Computed values

- interstitial H near the interface of amorphous SiO2 on β-Ga2O3(-201), 5.9 Å into the amorphous SiO2 from interface 2, bonded to 1 O at charge +1, bonded to 1 Si at charge -1: HSE06 (remark: one site in one model; one charge is only metastable; its depth differs with its charge; this method missed its lab check) transition level above valence band of β-Ga2O3 (+1/0) 5.11 eV, transition level below conduction band of β-Ga2O3 (+1/0) -0.92 eV, transition level above valence band of amorphous SiO2 (+1/0) 5.65 eV, transition level below conduction band of amorphous SiO2 (+1/0) 1.83 eV
- wurtzite GaN (P63mc), Ru on Ga's site, charge 0, spin 1/2, about Cs symmetry, nucleus: Ga with 4 N at 1.93 to 1.96 Å, 6.39 Å from the atom with the most spin, mean of 2 alike: PBEsol on HSE06 geometries (remark: the isotropic part lacks core polarization) isotropic ⁶⁹Ga hyperfine coupling a 25.2 MHz, axial ⁶⁹Ga hyperfine coupling b (A∥ = a + 2b) 0.61 MHz
- amorphous In-Ga oxide (In:Ga = 3:1), O atom (bonded to 3 In at 2.08 to 2.24 Å), defect-free, quenched sample 6: HSE06 on r2SCAN geometries (remark: such values missed their lab check; a learned potential made the glass) quadrupole coupling C_Q of ¹⁷O 5.30 MHz
- α-cristobalite SiO₂(101) surface with 4.9 single silanol groups per nm², band of the O-H stretch of weakly hydrogen-bonded OH bonded to Si (one mode per cell) at the reacting site after the step O-SiMe3* + GaMe3 → O-GaMe2* + SiMe4 (earlier: SiMe3(NMe2) binds at O-H and loses NMe2 as HNMe2), 1.6 nm² cell: PBEsol (remark: not checked against measurements; the product may have lower forms) infrared intensity (per cell, field normal to the surface) 9.5 km/mol
- bare Mo(110), band of the antisymmetric Mo-O stretch of O bonded to C and three Mo (one mode per cell) at the reacting site before the step OMe* → H2C=O* + H* (earlier: OMe is adsorbed alone), 1.1 nm² cell: PBEsol mean length of the stretching bonds 2.204 Å
- TaCl₅ adsorbed on Si-terminated TaSi₂(10-12) precovered with 7.9 Cl per nm², 1.53 nm² cell: RPBE//rev-vdW-DF2 (remark: the same calculation in rev-vdW-DF2 missed its lab check on clean surfaces; the surface itself rearranges; the layer rearranges into a lower form than its reference; may include a further rebuilding of the surface) adsorption energy (negative if bound) 0.23 eV
- bulk CdTe (F-43m) in which 3.12% of the cadmium sites are occupied by aluminum (impurity density 4.5×10²⁰ cm⁻³), periodic array of neutral dopants, at the undoped r2SCAN+rVV10 lattice, no spin-orbit coupling: r2SCAN (remark: not checked against measurements) number of free electrons per dopant 1
- the reaction OH* → H* + O* on Si-terminated Mo3Si(110) precovered with 17.7 O per nm², 1.35 nm² cell: RPBE//rev-vdW-DF2 (remark: the surface itself rearranges; the layer rearranges into a lower form than its reference; the layer has a lower arrangement that the search missed; the barrier may be too high, as the path starts above the reactants' lowest state; counts from the reactant's rearranged layer; the top may be too high, as its layer is in a higher form than the reactant's; may include a further rebuilding of the surface) activation barrier from the adsorbed reactant 3.02 eV
- amorphous InGaZnO₄ capped with amorphous SiO₂, Ga atom (bonded to 5 O at 1.87 to 2.04 Å; bonded to the added O; 3.0 Å into the amorphous InGaZnO4 from the interface) at interstitial O (charge -2; 1.8 Å into the amorphous InGaZnO4 from the interface) in a stack: r2SCAN ΔSCF on HSE06 geometries (remark: atoms' shifts narrowly missed their lab check; one small model of the interface; includes a wider rearrangement of the stack) core-level Ga 2p binding-energy shift (relative to the mean line inside the amorphous InGaZnO4 without the defect) -0.99 eV
- Si_2O≡Si dangling bond near the Si(001)/Al₂O₃ interface, 0.6 Å into the Si from interface 1, the upper (001) face of Si against Al2O3, total charge 0, reaction: Si-H → bare Si + H on a nearby anion: r2SCAN (remark: one path at one site in one model; the products have a lower arrangement; the same calculation in HSE06 missed its lab check) reverse barrier 0.17 eV, reaction energy (final less initial state) 1.75 eV
- Ge(SiH₃)(OH)₂-SiH₃ + H₂O₂ reaction in water (Ge–Si bond oxidation, cluster model of SiGe), no further explicit waters, etchant at 1 mol/L, an alternative to the lowest path found, multistep oxidation: ωB97M-V/SMD//B3LYP-D4 (remark: this method missed its lab check; ωB97M-V's barriers for Ge and SiGe are far above those from measured etch rates) Gibbs energy barrier at 25 °C (largest rise from the reactants or any minimum reached first) 118.7 kJ/mol
- HZO (Pc, no. 7), Ta–Y defect pair (Ta(Hf)–Y(Zr)), polar orthorhombic phase, Hf and Zr in alternate (001) planes, charge +1, spin 1/2, about C1 symmetry, nucleus: Hf with 7 O at 2.09 to 2.26 Å, 2.11 Å from the atom with the most spin: DD-PBE0 on HSE06 geometries (remark: a lower, rearranged state exists) net spin on the atom (in its Voronoi cell) -0.010 electrons
- bare Al(111) slab, N atom (in H3N2; bonded to 2 H and N, and to Al of the surface) of the adsorbed product of the step N2H4 → NHNH2* + H* (N2H4 dissociates at a bond to H), coverage 0.91 per nm²: RPBE ΔSCF on r2SCAN+rVV10 geometries (remark: not checked against measurements; the product may have lower forms) core-level N 1s binding-energy shift (relative to N bonded to 2 H and N in gaseous N2H4, after adding the adsorbate-free surface's work function) -0.99 eV
- zincblende gallium(III) phosphide, Pd replacing Ga (Pd(Ga)), net spin 2 μB at charge +1 and 3 μB at charge 0: HISS (remark: the spin is unsure) mass-weighted displacement ΔQ between the charge states (+1/0) 1.61 amu^½ Å, largest displacement of an atom between the charge states (+1/0) 0.10 Å
- hydrogen-passivated germanium (110) surface outside the reaction site, reaction SnH3* + H* → SnH2* + H2(g) (elimination from an adsorbed fragment; the group's H leaves with the other site's H) at two bonded surface atoms (Ge-SnH3 and Ge-H), 1.36 nm² cell: rev-vdW-DF2//r2SCAN+rVV10 (remark: not checked against measurements) reaction energy (to the separated products) 0.80 eV, reaction energy (to the adsorbed products, before desorption) 0.74 eV, desorption energy of the gaseous product 0.07 eV
- orthorhombic palladium monosilicide (Pnma, no. 62), MnP-type structure, axes b < a < c, in shear on (101) along [010], other stresses relaxed: r2SCAN volume change (at 1.4% shear strain) 0.0 %, volume change (at 3.5% shear strain) 0.1 %, volume change (at 7% shear strain) 0.3 %, volume change (at 10.5% shear strain) 0.7 %, volume change (at 12.2% shear strain) 0.9 %, volume change (at 14% shear strain) 1.1 %
- Be-alloyed rock-salt CaO containing 8 Be in place of Ca per 16 formula units, one quasi-random cell, stress-free: PBEsol (remark: not checked against measurements; the rock-salt cell is probably only metastable; the rock-salt cell is partly reconstructed) energy relative to 0.5 rock-salt CaO + 0.5 wurtzite BeO 363.8 meV per formula unit
- monoclinic zirconium dioxide, C at an interstitial site (Cᵢ), net spin 1 μB at charge -3 and 0 μB at charge -4, in a metastable form at charge -4: r2SCAN (remark: one charge is never the lowest (negative U); the same atoms are lower as another defect; the host also self-traps holes; such energies were too low in their lab check) vertical emission energy if radiative (hole capture at charge -4) 2.22 eV
- Si-O bond breaking by H2O in the water-solvated Si(OSiH₃)F₂-OSiH₃ cluster model of SiO₂, 6 further explicit waters, in pure water, associative path: ωB97M-V/C-PCM//B3LYP-D4 (remark: this method missed its lab check) Gibbs energy of the reactant complex relative to the separated reactants (25 °C) 28.1 kJ/mol, Gibbs energy of the first transition state relative to the separated reactants (Si-O forms, 25 °C) 44.7 kJ/mol, Gibbs energy of the first intermediate relative to the separated reactants (adduct, 25 °C) 35.1 kJ/mol, Gibbs energy of the second intermediate relative to the separated reactants (adduct, 25 °C) 36.7 kJ/mol, Gibbs energy of the third transition state relative to the separated reactants (Si-O breaks and H transfer, 25 °C) 48.3 kJ/mol, Gibbs energy of the product complex relative to the separated reactants (25 °C) 33.7 kJ/mol
- the reaction Mo(HBr)NBr3* → MoNBr3* + HBr* on Mo/N-terminated β-Mo2N(001): rev-vdW-DF2 (remark: this method puts whole depositions too far uphill) reaction energy (each species adsorbed separately) -0.20 eV
- a 6-atom Zn cluster on bare ZrN(100), unreacted with the surface: PBEsol (remark: the same calculation in r2SCAN+rVV10 missed its lab check; a larger cell may hold a lower, longer shape; the flat form isn't level) energy of the heaped or upright form less the flat-lying form 0.22 eV
- H diffusion along the coincidence interface of Mo(110) with two sheets of graphene, matched at 16:22 surface cells, rotated by 6.2°, graphene strained by -0.1% and -2.6%: RPBE+D4 (remark: the same calculation in r2SCAN missed its lab check; an idealized interface; its electronic state is unsure; its dispersion energy is unsure) segregation energy from its most stable site in bulk Mo (negative if bound) -0.79 eV
- PtSSe (Se-Pt-S from the bottom) on HfS₂ bilayer in AbC AbC stacking, sites lettered from the bottom, anions in capitals, strained to a common lattice: optB86b-vdW (remark: not checked against measurements) electrostatic potential step (vacuum above minus below) -713.7 mV, interlayer shear mode of rigid layers 17.1 cm-1, interlayer breathing mode of rigid layers 28.7 cm-1
- BiSbTe3 (P2/m), Zn on Sb's site, an ordered alloy: r2SCAN+rVV10 Bader charge of the Zn atom (defect charge -1) 0.56 e
- (0001) face of hexagonal-phase La₂O₃ after hydroxylation, with OH at an areal density of 10.0 nm⁻², O atom (in C6H19N3OTa; bonded to H and Ta, and to 2 La of the surface; donating an H bond to O) of the adsorbed product of the step O-Ta(NMe2)4* + H2O → O-Ta(NMe2)3(OH)* + HNMe2 (earlier: Ta(NMe2)5 binds at O-H and loses NMe2 as HNMe2), coverage 0.83 per nm²: PBEsol ΔSCF on r2SCAN+rVV10 geometries (remark: not checked against measurements; one of several forms of this termination; the surface is metastable, as it has a lower form; the product may have lower forms; a little less sure, as it converged slowly) core-level O 1s binding-energy shift (relative to O bonded to 2 H in gaseous H2O) -5.23 eV
- orthorhombic hafnia (Pca2₁, no. 29), Zr–O defect pair (Zr(Hf)–Oᵢ), charge -1, spin 1/2, about C1 symmetry: PBEsol on HSE06 geometries (remark: this charge is never the stable one; the electron may be partly the host's own) net spin on all the Hf atoms -0.01 electrons, net spin on all the O atoms 0.99 electrons, net spin on all the Zr atoms 0.03 electrons
- dissociation of adsorbed Si₃H₈ into adsorbed SiH₃SiH₂ and SiH₃ on the Si-terminated (112) surface of tetragonal MoSi₂ carrying 14.5 F atoms per nm², 1.24 nm² cell: optB88-vdW//rev-vdW-DF2 (remark: the same calculation in rev-vdW-DF2 missed its lab check on clean surfaces' barriers; the layer has a lower arrangement that the search missed; the surface itself rearranges; counts from the reactant's rearranged layer; may include a further rebuilding of the surface; no saddle, and the path may rise further) energy of the proposed path's top relative to the gas-phase reactant 1.75 eV
- elementary step RhCl(CO)₂* → RhCl(CO)* + CO* on Rh(211) at an Cl precoverage of 5.6 nm⁻², 1.07 nm² cell: harmonic transition-state theory on RPBE//rev-vdW-DF2 (remark: the layer rearranges into a higher form than its reference, and a lower one may exist; any barrier to entering the layer is left out; may be too fast, as any rise to the separated fragments isn't counted) log10 of the reaction probability per collision from the gas (300 °C, if the layer doesn't block it) -2.9
- atomic Al adsorbed on Al/Co-terminated CoAl(110) precovered with 5.5 P per nm², 0.91 nm² cell: rev-vdW-DF2 (remark: this method missed its lab check on clean surfaces) formation energy (against Al(s)) -0.58 eV, change in adsorption energy from the clean surface (positive if weaker) -0.01 eV
- amorphous gallium-zinc oxide (1:5 Ga:Zn), O atom (bonded to 4 Zn; 3.70 Å from the defect) at an O vacancy holding two H (charge +2; as one H on metal and a hydroxyl; the missing O was bonded to 1 Ga and 3 Zn; nearest metals Ga at 1.7 Å, Zn at 2.1 Å, Zn at 2.1 Å, Zn at 2.3 Å and Zn at 3.4 Å): LAK on r2SCAN geometries (remark: such values missed their lab check; a learned potential made the glass; the sign means little, as η is near 1) quadrupole coupling C_Q of ¹⁷O 1.28 MHz
- trigonal ditantalum nitride (P-3m1, no. 164), freestanding [0001]-oriented nanowire, 1.02 nm in diameter,, 30 atoms per repeat, as Ta20N10, 300 K, current along the wire: RPBE on rescaled r2SCAN geometries (remark: not checked against measurements; functionals differ widely on its moments; another spin state competes) ballistic conductance (Fermi level shifted by -0.2 eV) 3.36 G₀, ballistic conductance (Fermi level shifted by -0.1 eV) 2.90 G₀, ballistic conductance (Fermi level shifted by +0.1 eV) 3.14 G₀, ballistic conductance (Fermi level shifted by +0.2 eV) 2.70 G₀
- amorphous indium gallium zinc oxide with an atomic ratio of In:Ga:Zn = 1:3:6, O atom (bonded to 2 In and 1 Ga; 3.53 Å from the defect) at an O vacancy (charge 0; the missing O was bonded to 2 Ga and 1 Zn; nearest metals Ga at 1.0 Å, Ga at 2.0 Å, Zn at 2.4 Å, Zn at 3.1 Å and Zn at 3.6 Å): HSE06 on r2SCAN geometries (remark: such values missed their lab check; a learned potential made the glass) quadrupole coupling C_Q of ¹⁷O 3.22 MHz